First-principles data

Formula & Symmetry & Theory & Result \\
\hline
Rb2CoCrSe4 & Fddd, #70 & r2SCAN+rVV10 & electric field gradient (EFG) Vzz at rubidium nuclei 1.20 ×10²¹ V/m²; ηQ(Rb) 0.61; magnitude of the Rb quadrupole coupling constant 3.87 MHz; max. NQR freq. (Rb) 2.05 MHz; electric field gradient (EFG) Vzz at cobalt nuclei 6.32 ×10²¹ V/m²; ηQ(Co) 0.79 \\
Li2GeSeS2 & Cmc21 & r2SCAN meta-GGA & electric field gradient (EFG) Vzz at lithium nuclei 0.107 ×10²¹ V/m²; ηQ(Li) 0.19; magnitude of the Li quadrupole coupling constant 0.103 MHz; max. NQR freq. (Li) 0.052 MHz; electric field gradient (EFG) Vzz at germanium nuclei -9.01 ×10²¹ V/m²; ηQ(Ge) 0.78 \\
LiAgCu2O2 & Ibam, #72 & r2SCAN shifted to the HSE06 gap & a-axis refractive index at 589 nm 2.76; refractive index nb at 589 nm 2.75; index of refraction for c-polarized light (589 nm) 3.02 \\
RbLaIn2Cl6 & R3, #146 & r2SCAN+rVV10 & average Rb Bader charge 0.86 e; average La Bader charge 2.11 e; average In Bader charge 0.79 e; average Cl Bader charge -0.76 e \\
Y4Au3Zn & Pmm2 & r2SCAN meta-GGA & imaginary part of the interband dielectric function at 3 eV 4.9; imaginary part of the interband dielectric function at 5 eV 6.8 \\
YRh3Al2 & P6/mmm & r2SCAN meta-GGA & minimum Rh–Al interatomic distance 2.46 Å; minimum Y–Al interatomic distance 3.23 Å \\
C44H26 & P-1 & r2SCAN+rVV10 & elastic stiffness constant C45 -1.2 GPa; elastic stiffness constant C46 2.2 GPa; elastic stiffness constant C56 -0.7 GPa \\
Yb2Cu(SO4)2(TeO3)2 & P-1, #2 & r2SCAN+U & average Yb Bader charge 2.28 e; average Cu Bader charge 1.28 e; average Te Bader charge 2.43 e; average S Bader charge 4.11 e; average O Bader charge -1.35 e \\
Rb3NaPu2Se6 & C2/m, #12 & HSE06 hybrid DFT & calculated energy gap 1.49 eV \\
CuMg3O4 & Pm-3m, #221 & r2SCAN meta-GGA & mean Cu spin moment together with the spin it induces in its surroundings 0.60 μB \\
C34H32CoN6O6 & P-1, #2 & r2SCAN+rVV10 & E_hull 203 meV atom⁻¹; cohesive energy 5.07 eV atom⁻¹; crystal density 1.54 g/cm3 \\
Th3Ni5 & P-62m, #189 & r2SCAN meta-GGA & unscreened intraband plasma energy 3.53 eV; minimum principal-axis bare plasma energy ħω_p,min 3.18 eV; lowest bulk plasmon energy 13.50 eV; total solar absorptance of an opaque surface 41 %; visible light transmittance of a 10 nm film 18 %; hyperbolic bandwidth 0.00 eV \\